Simulation summary

When single Ni atom on freestanding 1H-TaS2 monolayer with an S divacancy formed by removing the top and bottom S atoms of one column is calculated with r2SCAN+rVV10 on rev-vdW-DF2 geometries (remark: this method missed its lab check; noisy, as this method makes the sheet falsely magnetic), the binding strength at the deepest site, measured from the isolated atom (positive if bound) is 4.81 eV, the saddle-point energy for permeation relative to the free atom is -3.99 eV, the energy at the most stable site relative to an adatom on the pristine sheet is -0.81 eV and the transition-state energy for passing through the sheet, relative to an adatom on the pristine sheet is 0.00 eV.

We ran optB88-vdW//rev-vdW-DF2 on a layer of NH adsorbed on the scandium/silicon-terminated (010) facet of ScSi (indexed with c < a < b) (slab cell with a surface area of 1.16 nm²) (remark: not checked against measurements; lies above a mixture of thinner and denser layers in rev-vdW-DF2) and found that its E_form per adsorbate (mean, 6.9 nm⁻², reference states NH3(g), H2(g)) is -0.71 eV and its E_form per adsorbate (mean, 12.0 nm⁻², reference states NH3(g), H2(g)) is -0.59 eV.

We ran DFT (r2SCAN) on a Zn atom (bonded to 3 O; 3.25 Å from the defect) at an O vacancy holding one H (charge +1; as H on metal; the missing O was bonded to 2 In and 1 Zn; nearest metals In at 1.7 Å, In at 2.4 Å, Ga at 3.1 Å, Zn at 3.3 Å and In at 3.6 Å) in amorphous InGaZnO4 of low density (4.75 g/cm³) (remark: not checked against measurements; a learned potential made the glass; without the cell's charged background, about 0.2 eV higher per unit of positive charge; with the core hole its sign may differ) and found that its initial-state Zn 1s binding energy relative to the average for zinc in the defect-free film is 0.21 eV and its initial-state zinc 1s core-electron binding energy minus that of the same atom without the defect is 0.14 eV.

When SiH3(OH) adsorbed on bare Cu(111) (coverage 1.14 per nm², reacted: split into SiOH3 (on Cu) and H (on Cu), 1 Si-H bond opened) is calculated with r2SCAN+rVV10 (remark: this method missed its lab check; other products may be lower), the E_ads for reactive adsorption from the gas phase (negative if exothermic) is -1.20 eV.